Calculations on OH adsorbed on Co(0001) bearing a monolayer H overlayer in fcc hollows (coverage 1.19 per nm², reacted: OH2 (with H from the surface, unbound)) with rev-vdW-DF2 (remark: not checked against measurements; other products may be lower) yield an adsorption energy of the reacted state relative to the gas-phase molecule (negative if exothermic) of -2.85 eV.
Calculations on SiH2I2 adsorbed on the hydroxylated bixbyite In2O3 (111) surface (3.4 bridging OH nm⁻²) (coverage 0.56 per nm², reacted: split into SiH2 (on O) and 2 × I (on In), 2 I-Si bonds opened) with r2SCAN+rVV10 (remark: not checked against measurements; other products may be lower) yield an adsorption energy of the reacted state relative to the gas-phase molecule (negative if exothermic) of -3.79 eV.
Calculations on CF2 adsorption on SH- and H-covered Ge(100)-2×1, one SH and one H per dimer, all SH on the same side of the row (coverage 0.78 per nm², reacted: CHF2 (with H from the surface, on Ge)) with ωB97M-V//r2SCAN+rVV10 (remark: not checked against measurements; other products may be lower) yield an adsorption energy of the reacted state relative to the gas-phase molecule (negative if exothermic) of -2.53 eV.
With r2SCAN+rVV10, we obtain for SiMe3Cl adsorbed on bare tetragonal SrTiO3(001), TiO2-ended (coverage 0.83 per nm², reacted: split into SiC3H9 (on O and Ti) and Cl (on Ti), 1 Si-Cl bond opened) (remark: not checked against measurements; the real surface's reconstruction is left out; other products may be lower) an adsorption energy of the reacted state relative to the gas-phase molecule (negative if exothermic) of -2.08 eV.
With r2SCAN+rVV10, we obtain for adsorbed AsH3 on clean AlN(10-10) (coverage 1.08 per nm², reacted: split into AsH2 (on Al) and H (on N), 1 As-H bond opened) (remark: not checked against measurements; other products may be lower) an adsorption energy of the reacted state relative to the gas-phase molecule (negative if exothermic) of -2.13 eV.
Calculations on Si2Cl6 on the bare copper (100) surface (coverage 0.99 per nm², reacted: split into Si2Cl5 (on Cu) and Cl (on Cu), 1 Si-Cl bond opened) with vdW-DF2 (remark: the same calculation in r2SCAN+rVV10 missed its lab check; other products may be lower) yield an adsorption energy of the reacted state relative to the gas-phase molecule (negative if exothermic) of -1.17 eV.
With r2SCAN+rVV10, we obtain for InMe3 adsorbed on GaAs(100)-(2×2), ending in As-S pairs (coverage 0.78 per nm², reacted: split into InC2H6 (on As and S) and CH3 (on As), 1 In-C bond opened) (remark: not checked against measurements; other products may be lower) an adsorption energy of the reacted state relative to the gas-phase molecule (negative if exothermic) of -1.97 eV.
With r2SCAN+rVV10, we obtain for adsorbed Si2Cl6 on clean In0.5Ga0.5As(110) (coverage 0.69 per nm², reacted: split into Si2Cl5 (on As) and Cl (on Ga), 1 Si-Cl bond opened) (remark: this method missed its lab check; the alloy is an ordered stand-in; other products may be lower) an adsorption energy of the reacted state relative to the gas-phase molecule (negative if exothermic) of -1.45 eV.
With RPBE-D3//r2SCAN+rVV10, we obtain for F2 over fluorinated rutile TiO2(110) bearing F at 5.2 nm⁻² in terminal and 5.2 nm⁻² in bridging sites (coverage 0.87 per nm², reacted: split into 2 × F (on Ti), 1 F-F bond opened) (remark: not checked against measurements; depends on the slab's thickness; the surface is metastable, as it has a lower form; other products may be lower) an adsorption energy of the reacted state relative to the gas-phase molecule (negative if exothermic) of -1.65 eV.
Calculations on SiH2Cl2* on m-ZrO2(001) fluorinated with 7.5 bridging F per nm² (coverage 0.93 per nm², reacted: split into SiH2Cl (on O and Zr) and Cl (on Zr), 1 Si-Cl bond opened) with ωB97M-V//r2SCAN+rVV10 (remark: not checked against measurements; other products may be lower) yield an adsorption energy of the reacted state relative to the gas-phase molecule (negative if exothermic) of -1.95 eV.
With RPBE-D3//r2SCAN+rVV10, we obtain for SiMe3Cl adsorbed on fluorinated wurtzite ZnO(0001), with 5.6 bridging F per nm² (coverage 0.92 per nm², reacted: split into SiC3H9F (with F from the surface, unbound) and Cl (on Zn), 1 Si-Cl bond opened) (remark: not checked against measurements; the slab has an unscreened polarization field; other products may be lower) an adsorption energy of the reacted state relative to the gas-phase molecule (negative if exothermic) of -1.73 eV.
Calculations on SiH3(NiPr2) adsorbed on Si0.5Ge0.5(100)-(2×1), with one Cl on each dimer atom (coverage 0.82 per nm², reacted: split into SiC6H16NCl (with Cl from the surface, unbound) and H (on Ge), 1 Si-H bond opened) with RPBE-D3//r2SCAN+rVV10 (remark: not checked against measurements; one random arrangement of the alloy; other products may be lower) yield an adsorption energy of the reacted state relative to the gas-phase molecule (negative if exothermic) of -0.89 eV.
Calculations on SiH2I2 on bare h-La2O3(0001) (coverage 0.83 per nm², reacted: split into SiH2I (on La and O) and I (on La), 1 I-Si bond opened) with r2SCAN+rVV10 (remark: not checked against measurements; other products may be lower) yield an adsorption energy of the reacted state relative to the gas-phase molecule (negative if exothermic) of -2.78 eV.
With rev-vdW-DF2, we obtain for InMe3 adsorbed on bare IrO2(110) (coverage 0.83 per nm², reacted: split into InCH3 (on Ir and O), CH3 (on O) and CH3 (on Ir), 2 In-C bonds opened) (remark: the same calculation in r2SCAN+rVV10 missed its lab check; distant slab atoms move, so it may depend on the cell's size; the thin slab distorts) an adsorption energy of the reacted state relative to the gas-phase molecule (negative if exothermic) of -4.91 eV.
With RPBE-D3//r2SCAN+rVV10, we obtain for GaMe3 adsorbed on Si(100)-(2×1), with one Br on each dimer atom (coverage 0.85 per nm², reacted: split into GaC2H6Br (with Br from the surface, unbound) and CH3 (on Si), 1 Ga-C bond opened) (remark: not checked against measurements; other products may be lower) an adsorption energy of the reacted state relative to the gas-phase molecule (negative if exothermic) of -1.24 eV.
Calculations on SiH2(NHtBu)2 adsorbed on bare Ti(0001) (coverage 0.64 per nm², reacted: split into SiC8H21N2 (on Ti) and H (on Ti), 1 Si-H bond opened) with rev-vdW-DF2 (remark: the same calculation in r2SCAN+rVV10 missed its lab check; other products may be lower) yield an adsorption energy of the reacted state relative to the gas-phase molecule (negative if exothermic) of -3.80 eV.
Calculations on InMe3 adsorbed on bare WC(0001), ending in W (coverage 1.14 per nm², reacted: split into InCH3 (on W) and 2 × CH3 (on W), 2 In-C bonds opened) with vdW-DF2 (remark: the same calculation in r2SCAN+rVV10 missed its lab check) yield an adsorption energy of the reacted state relative to the gas-phase molecule (negative if exothermic) of -3.02 eV.
Calculations on WCl5 on θ = 0.5 ML O (threefold hollows, 2×1) on W(110) (coverage 0.88 per nm², reacted: split into WCl4 (on O and W) and Cl (on W), 1 W-Cl bond opened) with r2SCAN+rVV10 (remark: not checked against measurements; other products may be lower) yield an adsorption energy of the reacted state relative to the gas-phase molecule (negative if exothermic) of -3.51 eV.
Calculations on W(CO)6 adsorbed on a free monolayer of MoS2, with one top S in 16 missing (coverage 0.72 per nm², reacted: split into WC5O5 (unbound) and CO (on Mo), 1 W-C bond opened and 1 W-O bond formed) with ωB97M-V//r2SCAN+rVV10 (remark: not checked against measurements; other products may be lower) yield an adsorption energy of the reacted state relative to the gas-phase molecule (negative if exothermic) of -0.72 eV.
Calculations on clean monoclinic HfO2(-111) substrate after SiH3Cl adsorption (coverage 0.76 per nm², reacted: split into SiH3 (on O) and Cl (on Hf), 1 Si-Cl bond opened) with ωB97M-V//r2SCAN+rVV10 (remark: not checked against measurements; other products may be lower) yield an adsorption energy of the reacted state relative to the gas-phase molecule (negative if exothermic) of -2.53 eV.
Calculations on F2 on clean β-Si3N4(0001) (coverage 0.67 per nm², reacted: split into 2 × F (on Si), 1 F-F bond opened) with ωB97M-V//r2SCAN+rVV10 (remark: not checked against measurements; its spin isn't that in which it was relaxed; the surface is metastable, as it has a lower form) yield an adsorption energy of the reacted state relative to the gas-phase molecule (negative if exothermic) of -8.41 eV.
With r2SCAN+rVV10, we obtain for NbCl5 on clean CoSi2(111) with a Si-Co-Si trilayer termination (coverage 0.91 per nm², reacted: split into NbCl3 (on Co and Si) and 2 × Cl (on Si), 2 Nb-Cl bonds opened) (remark: not checked against measurements; other products may be lower) an adsorption energy of the reacted state relative to the gas-phase molecule (negative if exothermic) of -3.08 eV.
Calculations on NF3 on the bare nickel (111) surface (coverage 1.20 per nm², reacted: split into NF (on Ni) and 2 × F (on Ni), 2 F-N bonds opened) with rev-vdW-DF2 (remark: the same calculation in r2SCAN+rVV10 missed its lab check; other products may be lower) yield an adsorption energy of the reacted state relative to the gas-phase molecule (negative if exothermic) of -5.20 eV.
Calculations on hexafluorobutadiene adsorbed on GaN(0001), with OH on three in four of the top Ga atoms and H2O on the rest (coverage 0.95 per nm², reacted: split into C4H2OF5 (with H2O from the surface, on O) and F (on Ga), 1 C-F bond opened) with HSE06-D3//r2SCAN+rVV10 (remark: not checked against measurements; the slab has an unscreened polarization field; the surface is metastable, as it has a lower form; other products may be lower) yield an adsorption energy of the reacted state relative to the gas-phase molecule (negative if exothermic) of -2.72 eV.
With RPBE-D3//r2SCAN+rVV10, we obtain for SiMe3(NMe2) adsorbed on bare rutile GeO2(110) (coverage 0.93 per nm², reacted: split into SiC3H9 (on O) and C2H6N (on Ge), 1 Si-N bond opened) (remark: not checked against measurements; depends on the slab's thickness; other products may be lower) an adsorption energy of the reacted state relative to the gas-phase molecule (negative if exothermic) of -1.82 eV.
Calculations on ZnEt2 adsorbed on bare 4H-SiC(11-20) (coverage 0.93 per nm², reacted: split into ZnC2H5 (on C and Si) and C2H5 (on Si), 1 Zn-C bond opened) with ωB97M-V//r2SCAN+rVV10 (remark: the same calculation in r2SCAN+rVV10 missed its lab check; other products may be lower) yield an adsorption energy of the reacted state relative to the gas-phase molecule (negative if exothermic) of -3.64 eV.
With vdW-DF2, we obtain for SiH2(NHtBu)2 adsorbed on bare Ta(110) (coverage 0.81 per nm², reacted: split into SiC8H21N2 (on Ta) and H (on Ta), 1 Si-H bond opened) (remark: the same calculation in r2SCAN+rVV10 missed its lab check; other products may be lower) an adsorption energy of the reacted state relative to the gas-phase molecule (negative if exothermic) of -2.26 eV.
With RPBE-D3//r2SCAN+rVV10, we obtain for O3 adsorbed on α-cristobalite SiO2(101) with 4.9 Si-H per nm² (coverage 0.61 per nm², reacted: split into OH (with H from the surface, on Si) and O2H (with H from the surface, on Si), 1 O-O bond opened) (remark: not checked against measurements; other products may be lower) an adsorption energy of the reacted state relative to the gas-phase molecule (negative if exothermic) of -6.75 eV.
With vdW-DF2, we obtain for SiH3(NMe2) adsorbed on bare Nb(110) (coverage 0.81 per nm², reacted: split into SiC2H6N (on Nb) and 3 × H (on Nb), 2 Si-H and 1 C-H bonds opened) (remark: the same calculation in r2SCAN+rVV10 missed its lab check; other products may be lower) an adsorption energy of the reacted state relative to the gas-phase molecule (negative if exothermic) of -2.71 eV.
Calculations on atomic N adsorbed on diamond(111), with one H on each top C atom (coverage 1.14 per nm², reacted: NH (with H from the surface, on C)) with ωB97M-V//r2SCAN+rVV10 (remark: not checked against measurements; other products may be lower) yield an adsorption energy of the reacted state relative to the gas-phase molecule (negative if exothermic) of -2.74 eV.
With r2SCAN+rVV10, we obtain for Si2Cl6 adsorbed on bare θ-TaN(0001), ending in Ta (coverage 1.12 per nm², reacted: split into Si2 (on Ta) and 6 × Cl (on Ta), 6 Si-Cl bonds opened) (remark: this method missed its lab check; the surface is metastable, as it has a lower form; other products may be lower) an adsorption energy of the reacted state relative to the gas-phase molecule (negative if exothermic) of -11.11 eV.
Calculations on Hf(NEtMe)4 adsorbed on bare TiN(111), ending in Ti (coverage 0.68 per nm², reacted: split into HfC12H29N4 (on Ti) and 3 × H (on Ti), 4 C-H bonds opened and 1 Hf-H bond formed) with rev-vdW-DF2 (remark: the same calculation in r2SCAN+rVV10 missed its lab check; other products may be lower) yield an adsorption energy of the reacted state relative to the gas-phase molecule (negative if exothermic) of -8.55 eV.